First-principles data

| Crystal | Space group | Functional | Remark | Result |
|---|---|---|---|---|
| cubic CsPbBr3 | Pm-3m, cubic | DFT-PBEsol | - | calculated E_gap 1.69 eV |
| SnCuO2 | P4mm, tetragonal | r2SCAN+rVV10 | doubtful | electronic DOS in a window of about ±0.2 eV centered on the Fermi energy 0.275 states/eV per atom |
| KLaBiTaO6 | P4mm, tetragonal | r2SCAN+rVV10 | - | harmonic mean of the directional hole effective masses 0.842 m_e |
| D019 Ti3Ga | P63/mmc | r2SCANh | - | calculated E_gap 0.00 eV |